Simulation summary

With B3LYP-D4/C-PCM with 12 explicit outer waters, we obtain for the aqueous species Ce(SO₄)₂(OH)(H₂O)₃⁻ (dodecahedral, singlet, ligand bound by 4 sulfuryl O; ligand, in any protonation state: sulfate) a mean bond length from Ce to the ligand's sulfuryl O of 2.461 Å, a mean bond length from Ce to hydroxide of 2.091 Å, a mean bond length from Ce to water of 2.465 Å, a number of hydrogen bonds donated to the outer waters of 7 and a number of hydrogen bonds accepted from the outer waters of 9.